Simulation summary

Calculations on Bi on Ru's site in amorphous Ru80P20 (mean over sites) with PBEsol on r2SCAN geometries (remark: the same calculation in r2SCAN missed its lab check; a learned potential made the glass; some hops end in hardly any well; some hops differ from the host atom's; only 2 sites gave a value; sites were chosen for an easy hop of the host's atom) yield a vacancy-hop activation energy relative to Ru self-diffusion (migration barrier difference minus binding energy) of -1.21 eV.
With RPBE on r2SCAN geometries, we obtain for substitutional Nb on the Ru site in amorphous Ru50Ta50 (mean of the per-site values) (remark: the same calculation in r2SCAN missed its lab check; a learned potential made the glass; only 1 site gave a value; sites were chosen for an easy hop of the host's atom) a vacancy-hop activation energy relative to Ru self-diffusion (migration barrier difference minus binding energy) of -0.44 eV.